When Ag on Ge's site in diamond-cubic Ge (space group Fd-3m) (at the measured lattice, charge -2, spin 1/2, about Cs symmetry, nucleus: Ge with 4 Ge at 2.44 to 2.45 Å, 3.99 Å from the atom with the most spin, mean of 3 alike) is calculated with PBEsol on HSE06 geometries (remark: probably depends on the cell's size; sensitive to the k-mesh; the isotropic part lacks core polarization), the isotropic component of the germanium-73 hyperfine tensor is -5.78 MHz and the ⁷³Ge anisotropic hf coupling A$_{aniso}$ (A∥ = A$_{iso}$ + 2A_aniso) is -1.12 MHz.
When interstitial O in amorphous In-Ga-Zn oxide (In:Ga:Zn = 4:2:3) (at a site where it rests at charge 0 as a peroxide ion, with O bonded to Zn at 1.91 Å, In at 2.18 Å, and O bonded to In at 2.22 Å, In at 2.28 Å, In at 2.31 Å) is calculated with r2SCAN (remark: a learned potential made the glass; not checked against measurements, and a related check on crystals missed; a single hole may be bound too weakly; one site in one model; a lower form of another sort isn't counted), the (0/-) CTL below the CBM is 0.80 eV and the acceptor ionization energy (0/-) is 0.21 eV.
When randomly distributed Sn_Al substitutional defects in NiAl (space group Pm$\bar{3}$m) (6.1 per 100 lattice sites, or 12% of the Al sites) is calculated with PBEsol, the theoretical density is 6.62 g/cc and the volumetric strain with respect to the ideal crystal with an equal number of sites (error bar of at least 0.5 percentage points) is 4.2 %.
When a F atom occupying an O lattice site adjacent to a Zr atom occupying an Y lattice site (F$_{O}$–Zr$_{Y}$) in bixbyite Y$_2$O$_3$ (charge -1, spin 1/2, on the Y site with 6 O at a mean 2.28 Å, about C1 symmetry, nucleus: Y with 6 O at 2.24 to 2.39 Å, 3.77 Å from the atom with the most spin) is calculated with r2SCAN on HSE06 geometries, the atomic spin population (Voronoi partitioning) is 0.142 electrons.
We ran RPBE on r2SCAN geometries on an Mg atom occupying an Ti site in amorphous Ru$_{50}$Ti$_{50}$ (mean over sites) (remark: not checked against measurements; a learned potential made the glass; only 1 site gave a value) and found that its E$_{sub}$ (vs. bulk Mg and bulk Ti) is 1.11 eV.
We ran PBEsol on Ag diffusion along the coincidence interface of Cu(111) with N-terminated wurtzite AlN(000-1) (matched at 13:9 surface cells, rotated by 13.9°, AlN strained by -2.2% and -2.2%) (remark: the same calculation in r2SCAN missed its lab check; an idealized interface; the cell's two interfaces act on each other across the thin layer) and found that its migration energy of the substitutional silver–copper vacancy complex along [$\bar{1}$01] is 1.31 eV, its migration energy of the substitutional silver–copper vacancy complex along [1$\bar{2}$1] is 1.31 eV, its activation energy for migration of the Ag interstitial or interstitialcy along [$\bar{1}$01] is 0.91 eV and its activation energy for migration of the Ag interstitial or interstitialcy along [1$\bar{2}$1] is 0.91 eV.
When the reaction BH$_3$* + Cl* → BH$_2$* + HCl* on Rh(211) precovered with 5.6 Cl per nm² (1.07 nm² cell) is calculated with optB88-vdW//rev-vdW-DF2 (remark: the same calculation in rev-vdW-DF2 missed its lab check on clean surfaces' barriers; the layer rearranges into a higher form than its reference, and a lower one may exist), the activation barrier from reactants adsorbed at infinite separation is 0.51 eV and the E$_a$ of the reverse step, with the products adsorbed apart as the reference is 0.40 eV.
We ran ωB97M-V/SMD//B3LYP-D4 with no outer waters on the aqueous conversion of [Te(H3SiO4)(OH)3] (seesaw, singlet, ligand bound by 1 O, protonated at O ×3) to [TeO(H3SiO4)(OH)] (trigonal pyramidal, singlet, ligand bound by 1 O, protonated at O ×3) (balanced by liquid water; ligand, in any protonation state: silicate) (remark: not checked against measurements) and found that its standard Gibbs energy difference (products − reactants) at 25 °C is 4.2 kJ mol⁻¹.